First-principles data

a mean-field microkinetic model on optB88-vdW//rev-vdW-DF2 (worse than guessing on published processes) run on Mo(110) surface under thermal ALD of Mo with MoO₂Br₂, HI and H₂ supplied in turn, doses: 10 Pa for 2 s then 100 Pa for 10 s then 100 Pa for 10 s, with 5 s purges (remark: this model missed its lab check; saturation is unsure, as dense layers rebuild the surface; no growth of Mo; that may be false, as this functional puts deposition too far uphill) finished: net Mo atom uptake per ALD cycle at 300 °C = 0.00 atoms/nm²